First-principles data

With r²SCAN linear response, Monte Carlo, we obtain for hexagonal nickel selenide (No. 194) an antiferromagnetic ordering temperature T_N from linear-response exchange parameters of 616 K.

Calculations on layered LiVO2 (R-3m) with r²SCAN linear response, Monte Carlo yield an antiferromagnetic ordering temperature T_N from linear-response exchange parameters of 205 K.

With r²SCAN linear response, Monte Carlo, we obtain for RePbO3 (No. 221) an antiferromagnetic ordering temperature T_N from linear-response exchange parameters of 985 K.

Calculations on GaMnLi4As3 (No. 59) (transition: Néel) with r²SCAN linear response, Monte Carlo yield an antiferromagnetic ordering temperature T_N from linear-response exchange parameters of 291 K.

Calculations on Fe4Bi3LaO12 (No. 161) with r²SCAN linear response, Monte Carlo yield an antiferromagnetic ordering temperature T_N from linear-response exchange parameters of 661 K.

With r²SCAN linear response, Monte Carlo, we obtain for PdNiO2 (No. 166) an antiferromagnetic ordering temperature T_N from linear-response exchange parameters of 635 K.

With r²SCAN linear response, Monte Carlo, we obtain for Co2O5P (No. 15) (transition: Néel) an antiferromagnetic ordering temperature T_N from linear-response exchange parameters of 488 K.

Calculations on CuY2O4 (No. 139) with r²SCAN linear response, Monte Carlo yield an antiferromagnetic ordering temperature T_N from linear-response exchange parameters of 285 K.

With r²SCAN linear response, Monte Carlo, we obtain for PdNiK2F6 (No. 123) an antiferromagnetic ordering temperature T_N from linear-response exchange parameters of 590 K.

With r²SCAN linear response, Monte Carlo, we obtain for FeNi4O5 (No. 87) an antiferromagnetic ordering temperature T_N from linear-response exchange parameters of 375 K.

Calculations on TlFeO2 (R-3c) (transition: Néel) with r²SCAN linear response, Monte Carlo yield an antiferromagnetic ordering temperature T_N from linear-response exchange parameters of 958 K.

Calculations on TcNiO3 (No. 163) (transition: Néel) with r²SCAN linear response, Monte Carlo yield an antiferromagnetic ordering temperature T_N from linear-response exchange parameters of 852 K.

In experiments on Mn2Ca3O7 (Ruddlesden-Popper, Cmc21), the Néel temperature is 115 K (approximate, onset of magnetic reflections, neutron diffraction). With r²SCAN linear response, Monte Carlo, we obtain for tetragonal Mn2Ca3O7 an antiferromagnetic ordering temperature T_N from linear-response exchange parameters of 128 K.

With r²SCAN linear response, Monte Carlo, we obtain for PdKF3 (No. 221) an antiferromagnetic ordering temperature T_N from linear-response exchange parameters of 818 K.

Experiment gives La2CuO4 (I4/mmm) a Néel temperature of 325 K (K2NiF4 type). Calculations on T-La2CuO4 (I4/mmm) with r²SCAN linear response, Monte Carlo yield an antiferromagnetic ordering temperature T_N from linear-response exchange parameters of 259 K.

Calculations on CoSrH3 (No. 221) with r²SCAN linear response, Monte Carlo yield an antiferromagnetic ordering temperature T_N from linear-response exchange parameters of 304 K.

Calculations on Fe2GeSe5 (C2) (transition: Néel) with r²SCAN linear response, Monte Carlo yield an antiferromagnetic ordering temperature T_N from linear-response exchange parameters of 626 K.

In the lab, SrMnO3 (P63/mmc) shows a Néel temperature of 270 K (4H, lower transition, three-dimensional order). With r²SCAN linear response, Monte Carlo, we obtain for 4H-strontium manganite (No. 194) (transition: Néel) an antiferromagnetic ordering temperature T_N from linear-response exchange parameters of 231 K.

Calculations on PtCoK2F6 (No. 83) with r²SCAN linear response, Monte Carlo yield an antiferromagnetic ordering temperature T_N from linear-response exchange parameters of 415 K.

Calculations on VFeF6 (No. 123) with r²SCAN linear response, Monte Carlo yield an antiferromagnetic ordering temperature T_N from linear-response exchange parameters of 280 K.

Calculations on BaNi2F6 (Fm-3m) (transition: Néel) with r²SCAN linear response, Monte Carlo yield an antiferromagnetic ordering temperature T_N from linear-response exchange parameters of 301 K.

Calculations on NiAgF3 (No. 167) with r²SCAN linear response, Monte Carlo yield an antiferromagnetic ordering temperature T_N from linear-response exchange parameters of 223 K.

With r²SCAN linear response, Monte Carlo, we obtain for BaFe2Se4 (I4/m) (transition: Néel) an antiferromagnetic ordering temperature T_N from linear-response exchange parameters of 398 K.

Calculations on SrReO3 (Pm-3m) with r²SCAN linear response, Monte Carlo yield an antiferromagnetic ordering temperature T_N from linear-response exchange parameters of 1159 K.

Calculations on FeCsO2 (No. 122) with r²SCAN linear response, Monte Carlo yield an antiferromagnetic ordering temperature T_N from linear-response exchange parameters of 1053 K.

Calculations on Ni2PdO3 (P-3m1) with r²SCAN linear response, Monte Carlo yield an antiferromagnetic ordering temperature T_N from linear-response exchange parameters of 576 K.

Calculations on SrCrO2 (P4/mmm) (transition: Néel) with r²SCAN linear response, Monte Carlo yield an antiferromagnetic ordering temperature T_N from linear-response exchange parameters of 595 K.

With r²SCAN linear response, Monte Carlo, we obtain for Fe2KOF5 (No. 123) (transition: Néel) an antiferromagnetic ordering temperature T_N from linear-response exchange parameters of 538 K.

When RbFeF4 (phase not stated) is measured, the Néel temperature is 133 K (single crystal, Mössbauer spectroscopy). With r²SCAN linear response, Monte Carlo, we obtain for RbFeF4 (P4/mmm) (transition: Néel) an antiferromagnetic ordering temperature T_N from linear-response exchange parameters of 289 K.

Calculations on PdRbF3 (No. 221) with r²SCAN linear response, Monte Carlo yield an antiferromagnetic ordering temperature T_N from linear-response exchange parameters of 790 K.

With r²SCAN linear response, Monte Carlo, we obtain for FeTl2LiCl6 (No. 127) (transition: Néel) an antiferromagnetic ordering temperature T_N from linear-response exchange parameters of 225 K.

Calculations on BeFe2Na4As4 (No. 121) (transition: Néel) with r²SCAN linear response, Monte Carlo yield an antiferromagnetic ordering temperature T_N from linear-response exchange parameters of 684 K.